formula  space group  theory  atomic volume [Å³ per atom]
ordered Ba0.25Ca0.75MgSbH  I4mm  r2SCAN  22
Si3C4  C2/m  PBEsol  10
AgInSb (silver indium antimonide)  I4mm  r2SCAN  24
LiAlSe2  I-42d  PBEsol  23